Simulation summary

Q: What does HSE06 give for a nickel substitutional on hafnium (Ni_Hf) in tetragonal hafnium silicate [I4_1/amd] (charge 0, spin 1, about C1 symmetry, nucleus: Ni with 6 O at 2.02 to 2.21 Å, part of the defect and with the most spin) (remark: not checked against measurements)?
A: The C_Q(⁶¹Ni) is 8.66 MHz and the η is 0.85.